First-principles data

With AM05, we obtain for Hf_{Y} (6-fold site) in orthorhombic MgY2O4 (Imma) (1/8 substitution) (remark: doubtful) a total magnetic moment per cell of 0.149 μB and a maximum spin magnetic moment on a single atom of 0.035 μB.

With r²SCAN+D3(BJ)-ATM, we obtain for a neutral Zn vacancy in LiZn2AlO4 (I-42m) (40-atom cell) a total magnetic moment per cell of 2 μB and a maximum spin magnetic moment on a single atom of 0.319 μB.

With r²SCAN, we obtain for F_{i}^{0} in tetragonal Ca4GeSe5 (I4) (calculated in a cell of 30 atoms) a total magnetic moment per cell of 1 μB and a maximum spin magnetic moment on a single atom of 0.173 μB.

Calculations on Mo_{Si} in β-yttrium disilicate (1/6 substitution) with r²SCAN+rVV10 yield a total magnetic moment per cell of 2 μB and a maximum spin magnetic moment on a single atom of 1.069 μB.

With GGA-PBEsol, we obtain for Va_{O}^{0} (site 5 of 8) in monoclinic lithium trivanadate (P21/m) (calculated in a cell of 48 atoms) (remark: doubtful: the moment doesn't fit the electron count, so bands are partly filled on this k-mesh) a total magnetic moment per cell of 1.333 μB and a maximum spin magnetic moment on a single atom of 0.254 μB.

With DFT-LDA, we obtain for Zn_{Sb} (site 3 of 3) in trigonal ScGeSb3Te7 (P3m1) (1/9 substitution) (remark: doubtful) a total magnetic moment per cell of 0.011 μB and a maximum spin magnetic moment on a single atom of 0.001 μB.

With r²SCAN0, we obtain for Rb replacing K (6-fold site) in K3ReH6 (No. 225) (1 out of 12) a total magnetic moment per cell of 8 μB and a maximum spin magnetic moment on a single atom of 2.017 μB.

Calculations on As_{Mg} in orthorhombic magnesium aluminate (Cmcm) (1/6 substitution) with r²SCAN+D3(BJ) yield a total magnetic moment per cell of 1 μB and a maximum spin magnetic moment on a single atom of 0.278 μB.

With r²SCAN+rVV10, we obtain for Co substituting for Ag in AgCu2PS4 (Pmn21) (1 in 4) a total magnetic moment per cell of 2 μB and a maximum spin magnetic moment on a single atom of 1.798 μB.

Calculations on v_{Ga}^{0} in tetragonal InGa2Al5N8 (P-4m2) (calculated in a cell of 32 atoms) with GGA-PBEsol yield a total magnetic moment per cell of 3 μB and a maximum spin magnetic moment on a single atom of 0.490 μB.

Calculations on Ga substituting for Cd in CdCrF6 (R-3) (1 in 4) with mTASK yield a total magnetic moment per cell of 9 μB and a maximum spin magnetic moment on a single atom of 2.519 μB.

Calculations on Mn_{Cu} in triclinic copper tungstate (1/4 substitution) with r²SCAN+rVV10 (remark: not the ground state; doubtful: the moment doesn't fit the electron count, so bands are partly filled on this k-mesh) yield a total magnetic moment per cell of 6.636 μB and a maximum spin magnetic moment on a single atom of 3.695 μB.

With HLE16, we obtain for Pt_{Al} in aluminum antimonide (1/27 substitution) (remark: doubtful: the moment doesn't fit the electron count, so bands are partly filled on this k-mesh) a total magnetic moment per cell of 1.249 μB and a maximum spin magnetic moment on a single atom of 0.276 μB.

With r²SCAN+rVV10, we obtain for v_{N}^{0} (site 8 of 8) in trigonal Sc4InGa3N8 (P3m1) (calculated in a cell of 48 atoms) a total magnetic moment per cell of 1 μB and a maximum spin magnetic moment on a single atom of 0.072 μB.

Calculations on Sr_{K}^{0} in rhombohedral K2SrCr2O8 (R-3m) (calculated in a cell of 26 atoms) with r²SCAN+rVV10 (remark: doubtful: the cell's symmetry or starting geometry may have kept it from a lower structure) yield a total magnetic moment per cell of 1 μB and a maximum spin magnetic moment on a single atom of 0.450 μB.

Calculations on Ge substituting for P in SrBPO5 (P31) (1 in 9) with r²SCAN+D3(BJ)-ATM (remark: doubtful: the cell isn't fully relaxed) yield a total magnetic moment per cell of 1 μB and a maximum spin magnetic moment on a single atom of 0.209 μB.

Calculations on In_{Fe} in epsilon-iron monosilicide (P213) (1/16 substitution) with BEEF-vdW (remark: doubtful: the moment doesn't fit the electron count, so bands are partly filled on this k-mesh) yield a total magnetic moment per cell of 1.947 μB and a maximum spin magnetic moment on a single atom of 0.347 μB.

Calculations on a vanadium-for-Si substitution in orthorhombic Cs2CoSiO4 (Cmc21) (1/4 substitution) with PBEsol+U yield a total magnetic moment per cell of 11 μB and a maximum spin magnetic moment on a single atom of 2.721 μB.

With DFT-LDA, we obtain for Cd_{Al} (site 1 of 2) in monoclinic ordered In0.75Al0.25As (Pm) (1/4 substitution) (remark: doubtful) a total magnetic moment per cell of 0.000 μB and a maximum spin magnetic moment on a single atom of 0.000 μB.

Calculations on Ga substituting for Si in Lu2GeSiO7 (Cm) (1 in 4) with EV93 yield a total magnetic moment per cell of 1.002 μB and a maximum spin magnetic moment on a single atom of 0.540 μB.

With vdW-DF-cx, we obtain for Ir_{V} in monoclinic lutetium orthovanadate (C2/c) (1/4 substitution) a total magnetic moment per cell of 2 μB and a maximum spin magnetic moment on a single atom of 0.995 μB.

With r²SCAN+D3(BJ)-ATM, we obtain for a neutral K vacancy (site 1 of 2) in KSe (P-62m) (36-atom cell) (remark: doubtful: the moment doesn't fit the electron count, so bands are partly filled on this k-mesh) a total magnetic moment per cell of 0.512 μB and a maximum spin magnetic moment on a single atom of 0.062 μB.

Calculations on Sc_{Hf} in cubic HfVCo4 (F-43m) (1/4 substitution) with DFT-LDA (remark: doubtful) yield a total magnetic moment per cell of 0.020 μB.

With HSE06+D3(BJ), we obtain for Zn_{Se} (site 2 of 2) in γ-indium monoselenide (1/14 substitution) (remark: doubtful) a total magnetic moment per cell of 0.250 μB and a maximum spin magnetic moment on a single atom of 0.022 μB.